Computed values

Within r2SCAN meta-GGA, orthorhombic Ba2Sc2O5 (Pbam) is found to have an electronic contribution to the dielectric constant from r2SCAN of 4.10.

inverse spinel magnesium orthostannate (Imma) was studied in r2SCAN meta-GGA, where its electronic contribution to the dielectric constant from r2SCAN equals 3.24.

tetragonal Be2SiCN4 (I-42m) was studied in r2SCAN meta-GGA, where its electronic contribution to the dielectric constant from r2SCAN equals 4.52.

CsCuAl2Te4 (Ama2) was studied in r2SCAN meta-GGA, where its electronic contribution to the dielectric constant from r2SCAN equals 5.87.

orthorhombic RbKPt (Pnma) was studied in r2SCAN meta-GGA, where its electronic contribution to the dielectric constant from r2SCAN equals 5.44.

orthorhombic copper aluminum disulfide (CuAlS2) (Pmc2_1) was studied in r2SCAN meta-GGA, where its electronic contribution to the dielectric constant from r2SCAN equals 5.95.

Within r2SCAN meta-GGA, rhombohedral Tl3SbS3 (R3m) is found to have an electronic contribution to the dielectric constant from r2SCAN of 9.13.

Within r2SCAN meta-GGA, KSrTiTaO6 (F-43m) is found to have an electronic contribution to the dielectric constant from r2SCAN of 5.29.

Experiment gives MgS (rock-salt, Fm-3m) an electronic permittivity of 5.11. Within r2SCAN meta-GGA, hexagonal magnesium sulfide (MgS) (P6_3/mmc) is found to have an electronic contribution to the dielectric constant from r2SCAN of 4.05.

Within r2SCAN meta-GGA, HgZnO2 (I-4m2) is found to have an electronic contribution to the dielectric constant from r2SCAN of 4.88.

Experimentally, WO3 (P21/c) has an electronic permittivity of 5 (300 K). pyrochlore-type tungsten trioxide was studied in r2SCAN meta-GGA, where its electronic contribution to the dielectric constant from r2SCAN equals 5.34.

Within r2SCAN meta-GGA, rhombohedral Sr6ScAl(BO3)6 (R-3) is found to have an electronic contribution to the dielectric constant from r2SCAN of 3.07.

Within r2SCAN meta-GGA, monoclinic TlSb3S5 (P2_1/c) is found to have an electronic contribution to the dielectric constant from r2SCAN of 9.98.

Within r2SCAN meta-GGA, tetragonal ZnIn2SnP4 (I-42m) is found to have an electronic contribution to the dielectric constant from r2SCAN of 10.15.

Within r2SCAN meta-GGA, monoclinic AgTeO3 (P2_1/m) is found to have an electronic contribution to the dielectric constant from r2SCAN of 5.03.

Within r2SCAN meta-GGA, MgZn7Pd2O10 (P-4m2) is found to have an electronic contribution to the dielectric constant from r2SCAN of 4.76.